First-principles data

VNiB (Pnma) | r2SCAN | bulk elastic modulus 280 GPa
LiCuHgHfO4 (P2/c) | r2SCAN | bulk elastic modulus 71 GPa
AgAlS2 (Pmc21) | r2SCAN+rVV10 | bulk elastic modulus 72 GPa
ZnInSnN3 (Pnnm) | r2SCAN | bulk elastic modulus 146 GPa
BaHgS2 (Pmc21) | r2SCAN | bulk elastic modulus 34 GPa
TaNb11Si11B (Amm2) | PBEsol | bulk elastic modulus 202 GPa
Li3Ti3Ta5Ir8Si8 (Amm2) | r2SCAN | bulk elastic modulus 208 GPa
Zr35Te (P-6m2) | r2SCAN | bulk elastic modulus 95 GPa
Fe2Co3Ga (P-3m1) | r2SCAN | bulk elastic modulus 206 GPa
CuTaSe2 (P63mc) | r2SCAN | bulk elastic modulus 112 GPa
Mg2CuIn8 (P4/mmm) | r2SCAN | bulk elastic modulus 49 GPa
BaBiInS4 (Pnma) | r2SCAN+rVV10 | bulk elastic modulus 65 GPa
K2BeF4 (Pnma) | r2SCAN | bulk elastic modulus 36 GPa
CaPrGe3 (Cmcm) | r2SCAN | bulk elastic modulus 62 GPa
Ti2AlGe3 (Amm2) | r2SCAN | bulk elastic modulus 120 GPa
V3RuSi8 (P4/mmm) | LDA | bulk elastic modulus 203 GPa
Li12HgCd5S12 (P-42m) | r2SCAN+rVV10 | bulk elastic modulus 51 GPa
Hg2ZnS3 (Cmc21) | r2SCAN+rVV10 | bulk elastic modulus 68 GPa
Ca2Al2Ge2Te (P63mc) | r2SCAN | bulk elastic modulus 55 GPa
Sm(SeO4)(OH) (P-1) | r2SCAN+rVV10 | bulk elastic modulus 67 GPa
Co2ReO4(OH)3 (P-3) | r2SCAN+U+rVV10 | bulk elastic modulus 26 GPa
ZnBeS2 (Cm) | r2SCAN | bulk elastic modulus 87 GPa
WPtAg (P4/nmm) | r2SCAN | bulk elastic modulus 198 GPa
Cs4MgCl6 (R-3c) | r2SCAN+rVV10 | bulk elastic modulus 18 GPa